Compound  Symmetry  Case  Functional  Result
Co₂Ge₂Sr  I4/mmm  start: r²SCAN  G₀W₀@r2SCAN  excited-electron lifetime at 2 eV from one-shot GW 4.7 fs; electron inelastic mean free path λ at 2 eV in the G0W0 approximation 3.0 nm; G0W0 hole lifetime at 2 eV 3.9 fs; hot-hole inelastic mean free path λ_h at 2 eV from one-shot GW 0.6 nm; electron inelastic mean free path λ at 5 eV in the G0W0 approximation 1.4 nm
antiperovskite Pr3InN  Pm-3m  -  DFT-r2SCAN  lowest principal value of ρ_e-ph at 300 K from r2SCAN with any correction for spin-orbit interaction 32.98 uOhm cm